Simulation summary

crystal & space group & system & functional & remark & result \\
\hline
rhombohedral ordered In$_{0.5}$GaAl$_{0.5}$O$_{3}$ & R3, rhombohedral & - & HSE06 & doubtful: it includes the strain energy of another functional's geometry & ΔE$_{mix}$ vs. R3 In$_{3}$AlO$_{6}$ and R3 Ga$_{3}$AlO$_{6}$ 18.02 meV per atom \\
scheelite NbLaO$_{4}$ & - & (001) surface plane, film thickness 5.9 Å & PBE & - & VBM depth below vacuum 6.82 eV \\
γ-Ta$_{5}$Si$_{3}$ & - & neutral antisite silicon on the tantalum sublattice (Si$_{\mathrm{Ta}}$) (8-fold site), 32-site supercell, μ_Ta at the Ta-rich limit & PBE & - & ΔE$_{f}$ 2.90 eV \\
orthorhombic Ta$_{2}$O$_{5}$ & Cmmm, orthorhombic & (100) surface plane, film thickness 3.9 Å & HSE06@PBE & - & VBM depth below vacuum 7.99 eV \\
TaNb2N3 & R32 & - & PBE & - & bulk modulus K 321 GPa \\
hexagonal ordered Ta$_{0.5}$Nb$_{0.5}$N & P$\bar{6}$m2, hexagonal & - & PBE & - & lattice parameter along the a axis 2.973 Å; unit-cell edge length c 5.592 Å; density 11.71 g cm⁻³; mean NN distance 2.213 Å; minimum interatomic distance 2.212 Å \\
orthorhombic ordered Cd$_{0.5}$Zn$_{0.5}$Se$_{0.5}$S$_{0.5}$ & I2$_{1}$2$_{1}$2$_{1}$, orthorhombic & - & PBEsol & - & ΔE$_{mix}$ vs. P$\bar{4}$m2 CdZnS$_{2}$ and P$\bar{4}$m2 CdZnSe$_{2}$ 3.663 meV per atom \\
ScIn2GaO6 & R3 & neutral Sc vacancy, 40-atom cell & PBE & - & net magnetic moment of the simulation cell (spin only) 3 μ_B; maximum site-projected spin moment 0.456 μ_B \\